Calculated properties

MACE-MPA-0 (machine-learned potential) predicts that the (001) surface of lanthanum vanadate (I4_1/a, No. 88) (slab thickness = 11.9 Å) has a surface formation energy of 0.69 J m-2.
r²SCAN gives AuGa (P63/mmc) a formation energy from the elements of -0.19 eV per atom.
WC predicts that the (110) surface of TaNi2Al3 (P4/mmm, No. 123) (slab thickness = 8.1 Å) has a mean density of states in a window of roughly ±0.2 eV centred on EF of 0.607 states/eV per atom.
PBEsol predicts that Y6SiTe3S2 (C2/m, No. 12) has a mean density of states in a window of roughly ±0.4 eV centred on EF of 0.370 states/eV per atom.